{"compound": "H-transfer step from adsorbed CH2CHCH to the Rh(211) surface, CH2CHCH* → CHCHCH* + H*", "method": "r²SCAN+rVV10//rev-vdW-DF2", "remark": "not checked against measurements; the slab's lower magnetic state isn't used", "ΔE_rxn (species adsorbed separately) [eV]": -0.38}
{"compound": "reaction Hf(N(CH3)2)(NH2)* → Hf(HN(CH3)2)(NH)* on Hf/N-terminated HfN(100)", "method": "optB88-vdW//rev-vdW-DF2", "remark": "this method puts whole depositions too far uphill; the program warned about an electronic state", "ΔE_rxn (species adsorbed separately) [eV]": 1.20}
{"compound": "amorphous SiO2 with 4.1 OH per nm²", "system": "reaction O-[C3H9Si]* + MoCl5 → O-MoCl4* + [C3H9Si]Cl at a full inhibitor layer of (dimethylamino)trimethylsilane (bound by SiMe3(NMe2) + H* → SiC3H9* + C2H7N; 2.8 per nm²), less one molecule per cell,, 1.45 nm² cell", "method": "HSE06-D3(BJ)//r²SCAN+rVV10", "remark": "not checked against measurements; one patch of a glass that a learned potential made; the slab has a lower form", "ΔE_r for forming the adsorbed products from the non-interacting reactants [eV]": -0.42, "reaction energy between isolated reactants and isolated products [eV]": -0.10}
{"compound": "the reaction Mo(C2H5)Cl3* → MoCl3* + C2H5* on Mo(110)", "method": "r²SCAN+rVV10//rev-vdW-DF2", "remark": "this method puts whole depositions too far uphill; a bond is so stretched that an adsorbate may be little more than its pieces", "ΔE_rxn (species adsorbed separately) [eV]": 0.16}
{"compound": "the reaction SiCl3CH2CHCH2* → CH2CHCH2* + SiCl3* on Si-terminated CoSi2(111)", "method": "r²SCAN+rVV10//rev-vdW-DF2", "remark": "not checked against measurements", "ΔE_rxn (species adsorbed separately) [eV]": -0.98}
{"compound": "H-transfer step from adsorbed CH3OH to the Ru(10-15) surface, CH3OH* → CH3O* + H*", "method": "RPBE//rev-vdW-DF2", "remark": "not checked against measurements", "ΔE_rxn (species adsorbed separately) [eV]": -0.75}
{"compound": "elementary step cyclo[CH(SiI)CHCHCHCH]* → cyclo[CH(Si)CHCHCHCH]* + I* on ScSi(010) (Sc/Si termination, lattice parameters c < a < b)", "method": "r²SCAN+rVV10//rev-vdW-DF2", "remark": "not checked against measurements; the program warned about an electronic state", "ΔE_rxn (species adsorbed separately) [eV]": -1.88}
{"compound": "W(OH)Cl4* + H* → WCl4* + H2O* step on the (110) surface of W", "method": "RPBE//rev-vdW-DF2", "remark": "this method puts whole depositions too far uphill", "ΔE_rxn (species adsorbed separately) [eV]": 0.76}
{"compound": "CH3CH* → CH3* + CH* on Al/Co-terminated CoAl(110)", "method": "rev-vdW-DF2", "remark": "not checked against measurements", "ΔE_rxn (species adsorbed separately) [eV]": -0.19}
{"compound": "reaction Ni(Me-amd)2* → Ni(CH3NC(CH2)NCH3)(Me-amd)* + H* on Si-terminated NiSi2(111)", "system": "Me-amd: N,N'-dimethylacetamidinate", "method": "RPBE//rev-vdW-DF2", "remark": "this method puts whole depositions too far uphill", "ΔE_rxn (species adsorbed separately) [eV]": 0.32}
{"compound": "Si4O5N2 (amorphous)", "system": "reaction Si-O + HF → Si-F + H-O of one molecule with one Si-O bond, one bond chosen for a low TS, 1.64 Å long, coordination 3 O + 1 N at the attacked Si and 2 Si at the leaving O, angle at that O 94°", "method": "PBE0-D3(BJ) on r²SCAN+rVV10 geometries", "remark": "the same calculation in r2SCAN+rVV10 missed its lab check on reaction energies; a learned potential made the glass", "reaction energy relative to the gas-phase molecule and the pristine glass (negative = exothermic) [eV]": -1.05}
{"compound": "AlH(CH3)2(ads) → AlH(CH3)(ads) + CH3(ads) on θ-CuAl2(001) (Al-terminated, Cu precoverage 21.9 nm⁻²)", "system": "1.46 nm² surface supercell", "method": "rev-vdW-DF2", "remark": "this method puts whole depositions too far uphill; the surface itself rearranges; the layer rearranges into a lower form than its reference; it may split as it lands; a bond is so stretched that an adsorbate may be little more than its pieces; an adsorbed state may be short-lived; the layer has a lower arrangement that the search missed; the layer is metastable", "ΔE_rxn (species adsorbed separately) [eV]": 0.51}
{"compound": "amorphous Al2O3 surface with an OH density of 7.2 nm⁻²", "system": "reaction O-H* + butanal → O-(butanal·H)*, 1.11 nm² surface unit cell", "method": "ωB97M-V//r²SCAN+rVV10", "remark": "not checked against measurements; includes a surface proton's move; one patch of a glass that a learned potential made; other bonds change too; the slab has a lower form", "ΔE_r for forming the adsorbed products from the non-interacting reactants [eV]": -0.32}
{"compound": "amorphous HfO2 surface with an OH density of 6.7 nm⁻²", "system": "reaction C4H10O3P* + H* → BuPO3H2 at a full inhibitor layer of butylphosphonic acid (bound by BuPO3H2 + OH* → PC4H10O3* + H2O; 3.3 per nm²), 1.19 nm² surface unit cell", "method": "r²SCAN+rVV10", "remark": "this method missed its lab check on layers' densities and losses; one patch of a glass that a learned potential made; other bonds change too", "reaction energy to the adsorbed products [eV]": 0.82, "reaction energy including product desorption [eV]": 4.00, "desorption energy E_des of the gas-phase product [eV]": 3.17}
{"compound": "(0001) surface of β-Si3N4 terminated by NH2 (6.0 nm⁻²) and NH (6.0 nm⁻²)", "system": "etch step (*N)2TiF2 + H2O(g) → (*N)TiF2(OH) + *NH (H2O breaking the Ti-N back bond; once the site has reacted with 1 HF; Ti in place of the reacting Si atom; the site also has a dative bond to *NH2), 1.50 nm² supercell", "method": "HSE06-D3(BJ)//r²SCAN+rVV10", "remark": "not checked against measurements; other bonds change too", "reaction energy at the most favourable site found (product relative to separated reactants) [eV]": -1.07}
{"compound": "*CH3NH2 decomposition to *CH3 + *NH2 over the Ni/Si-terminated (010) facet of NiSi (lattice constants b < a < c)", "method": "rev-vdW-DF2", "remark": "not checked against measurements", "ΔE_rxn (species adsorbed separately) [eV]": -0.81}
{"compound": "dissociation of adsorbed Ta(CH3O)3(NH) to adsorbed Ta(CH3O)2(NH) and CH3O on N-terminated ε-TaN(10-11)", "method": "RPBE//rev-vdW-DF2", "remark": "this method puts whole depositions too far uphill", "ΔE_rxn (species adsorbed separately) [eV]": -1.01}
{"compound": "OH-covered wurtzite CoO(0001) (5.7 bridging OH/nm²) as a model for the native oxide on Co", "system": "reaction C6H6N* + H* → aniline at a full inhibitor layer of aniline (bound by aniline + OH* → C6H6N* + H2O; 3.6 per nm²), 1.40 nm² surface unit cell", "method": "rev-vdW-DF2//r²SCAN+rVV10", "remark": "r2SCAN+rVV10 missed its lab check on layers' densities and losses; this method nearly closes the oxide's gap", "reaction energy to the adsorbed products [eV]": 0.33}
{"compound": "amorphous WO3 with 4.1 OH/nm² (model of the native oxide on W)", "system": "reaction O-H* + Ru(tmm)(CO)3 → O-Ru(CO)3(tmm·H)* (Ru(tmm)(CO)3 = tricarbonyl(trimethylenemethane)ruthenium) at a full inhibitor layer of trimethoxy(propyl)silane (bound by Si(nPr)(OMe)3 + H* → SiC5H13O2* + CH4O; 2.0 per nm²), less one molecule per cell,, 1.46 nm² surface unit cell", "method": "HSE06-D3(BJ)//r²SCAN+rVV10", "remark": "not checked against measurements; one patch of a glass that a learned potential made", "ΔE_r for forming the adsorbed products from the non-interacting reactants [eV]": -0.80}
{"compound": "GaN (10-10) (clean, 1 Al in nearest like top-layer site not bonded to reaction site)", "system": "reaction NH3(g) → NH2* + H* (dissociative adsorption; NH2 goes to the Ga atom and H to the N atom) at two bonded surface atoms (bare Ga and bare N), surface cell area 1.32 nm²", "method": "r²SCAN+rVV10", "remark": "not checked against measurements", "reaction energy with the separated reactants as the zero of energy, to the product [eV]": -2.14}
{"compound": "splitting of surface-bound SiCl into adsorbed chlorine and silicon atoms on Ir(111)", "method": "r²SCAN+rVV10//rev-vdW-DF2", "remark": "not checked against measurements", "ΔE_rxn (species adsorbed separately) [eV]": 0.52}
{"compound": "formation of CHC* and adsorbed atomic carbon from CHCC* on silicon-terminated PtSi(011) in the b < a < c cell setting", "method": "RPBE//rev-vdW-DF2", "remark": "not checked against measurements", "ΔE_rxn (species adsorbed separately) [eV]": 1.28}
{"compound": "organosilicate glass (SiCOH) with one methyl group to each Si (modelled as Si22C22O33H66)", "system": "reaction Si-CH3 + HF → Si-F + CH4 of one molecule with one Si-CH3 bond, at one 1.86 Å bond picked for a low transition state, with the attacked Si bonded to 2 O and 2 C, and the leaving C to 3 H and 1 Si at angles of 110°, 111° and 112° to the bond", "method": "r²SCAN+rVV10", "remark": "this method missed its lab check on reaction energies; the glass is a bond-switching model", "E_products − E_reactants (free molecule and empty glass as reactants, byproduct removed to the gas phase) [eV]": -1.68}
{"compound": "Al2SiO5 (amorphous)", "system": "reaction Si-O + HF → Si-F + H-O of one molecule with one Si-O bond, average of 3 typical bonds", "method": "r²SCAN on r²SCAN+rVV10 geometries", "remark": "the same calculation in r2SCAN+rVV10 missed its lab check on reaction energies; a learned potential made the glass; the search is unsure in glasses with a metal; at some sites it includes a lasting rearrangement of the glass", "reaction energy relative to the gas-phase molecule and the pristine glass (negative = exothermic) [eV]": 0.12}